{"formula": "Gd3MgN (gadolinium magnesium nitride)", "sg": "No. 221", "case": "neutral missing N atom", "xc": "r²SCAN+rVV10", "change of the net moment by a vacancy [μB]": 3.46}
{"formula": "Y6GaSe4S", "sg": "No. 12", "case": "neutral missing Ga atom", "xc": "r²SCAN+rVV10", "change of the net moment by a vacancy [μB]": 0.00}
{"formula": "Ca-Pd-Ga compound Ca2Pd2Ga", "sg": "No. 43", "case": "neutral missing Ca atom", "xc": "r2SCAN", "change of the net moment by a vacancy [μB]": 0.00}
{"formula": "Ca4TiN4 (calcium titanium nitride)", "sg": "No. 2", "case": "neutral missing N atom", "xc": "r2SCAN", "change of the net moment by a vacancy [μB]": 1}
{"formula": "ScMo2O6 (scandium molybdenum oxide)", "sg": "No. 14", "case": "neutral missing O atom", "xc": "r2SCAN", "change of the net moment by a vacancy [μB]": 0.31}
{"formula": "high-temperature clinoenstatite (MgSiO3)", "case": "neutral missing O atom", "xc": "r2SCAN", "change of the net moment by a vacancy [μB]": 0.00}
{"formula": "CoRh2O4", "sg": "Fd-3m", "case": "neutral O vacancy", "xc": "r2SCAN", "change of the net moment by a vacancy [μB]": 0.00}
{"formula": "CuAsTe", "sg": "No. 62", "case": "neutral missing Cu atom", "xc": "r2SCAN", "change of the net moment by a vacancy [μB]": 0.00}
{"formula": "Zr3ZnS", "sg": "Cmcm", "case": "neutral S vacancy", "xc": "r2SCAN", "change of the net moment by a vacancy [μB]": 0.00}
{"formula": "CaNiSi2O6 clinopyroxene", "case": "neutral missing Ni atom", "xc": "r²SCAN+U", "change of the net moment by a vacancy [μB]": 4}
{"formula": "MgTi3N4 (magnesium titanium nitride)", "sg": "No. 221", "case": "neutral missing N atom", "xc": "r2SCAN", "change of the net moment by a vacancy [μB]": 0.00}
{"formula": "CrRe2O8 (chromium rhenium oxide)", "sg": "No. 164", "case": "neutral missing O atom", "xc": "r2SCAN", "change of the net moment by a vacancy [μB]": 0.00}
{"formula": "Li-Pt-In compound Li4PtIn", "sg": "No. 191", "case": "neutral missing Pt atom", "xc": "r2SCAN", "change of the net moment by a vacancy [μB]": 0.00}
{"formula": "CeNi4Zn", "sg": "P-6m2", "case": "neutral Zn vacancy", "xc": "r2SCAN", "change of the net moment by a vacancy [μB]": 0.38}
{"formula": "CdHfN2", "sg": "P3m1", "case": "neutral N vacancy", "xc": "r2SCAN", "change of the net moment by a vacancy [μB]": 0.00}
{"formula": "CsBiO2 (cesium bismuth oxide)", "sg": "No. 15", "case": "neutral missing O atom", "xc": "r2SCAN", "change of the net moment by a vacancy [μB]": 0.00}